PdNiGeSi in Pm; DFT (PBEsol); enthalpy of formation -0.51 eV per atom
Cu3 Sn1 in #194; DFT (PBEsol); enthalpy of formation -0.02 eV per atom; vs experiment: Cu3 Sn1 (ε): formation enthalpy = -30 kJ/mol
Al1 Cd1 Ga3 Mg1 O8 in #160; WC (remark: doubtful: it includes the strain energy of another functional's geometry); enthalpy of formation -2.15 eV per atom
Hf1 Sc1 Si4 Ti2 in #6; DFT (PBE) (remark: doubtful: it includes the strain energy of another functional's geometry); enthalpy of formation -0.77 eV per atom
Ca1 Mn1 O7 P2 in #2; PBE+U; enthalpy of formation -2.92 eV per atom
K2SnCSiO7 in P21/m; DFT (PBE) (remark: doubtful: it includes the strain energy of another functional's geometry); enthalpy of formation -1.89 eV per atom
SnCO4 in P4/nbm; DFT (PBE); enthalpy of formation -0.92 eV per atom
Bi1 Nb2 O10 Ta1 in #38; DFT (r2SCAN); enthalpy of formation -2.28 eV per atom
Au1 Pt7 in #225; DFT (PBE); enthalpy of formation 0.03 eV per atom
GeSi8C3 in Cm; LAK (remark: doubtful: it includes the strain energy of another functional's geometry); enthalpy of formation 0.43 eV per atom
2H-SnS2 in P-3m1; PBE+D3(BJ)+SOC (remark: doubtful: it includes the strain energy of another functional's geometry); enthalpy of formation -0.53 eV per atom; vs experiment: formation enthalpy = -153.6 kJ/mol, or -0.5307 eV/atom (hexagonal, 298.15 K)
ordered Ga0.625Al0.375N in #8, Cm configuration, 58% heteroatomic pairs; DFT (PBE); enthalpy of formation -0.82 eV per atom
ordered AlP0.6As0.4 in #119; DFT (PBE); enthalpy of formation -0.57 eV per atom
Mg1 Pb1 S1 Se1 in #160; revPBE; enthalpy of formation -0.85 eV per atom
Pt1 Ti1 Zn2 in #225; DFT (PBEsol); enthalpy of formation -0.49 eV per atom
Co3PdTe4 in P2/m; MACE-MPA-0 (machine-learned potential); enthalpy of formation -0.13 eV per atom
GeIn3SbS7 in P3m1; DFT (r2SCAN) (remark: doubtful: it includes the strain energy of another functional's geometry); enthalpy of formation -0.53 eV per atom
Sn2 Te6 Ti1 in #164; PBE+D3(BJ); enthalpy of formation -0.28 eV per atom
Cd6 S1 Se5 in #8; rSCAN (remark: doubtful: it includes the strain energy of another functional's geometry); enthalpy of formation -0.75 eV per atom
Bi1 Fe2 La1 O6 in #155; DFT (PBEsol); enthalpy of formation -1.88 eV per atom
Cd1 Hg1 Se3 Zn1 in #156; r2SCAN+D3(BJ) (remark: doubtful: it includes the strain energy of another functional's geometry); enthalpy of formation -0.58 eV per atom
Hf1 O6 Pb2 Sn1 in #99; DFT (PBEsol); enthalpy of formation -2.08 eV per atom
Al3 As3 Ga2 Sb2 in #160; revPBE; enthalpy of formation -0.32 eV per atom
C2 Ge2 Pb1 Ta3 in #35; DFT (r2SCAN); enthalpy of formation 0.43 eV per atom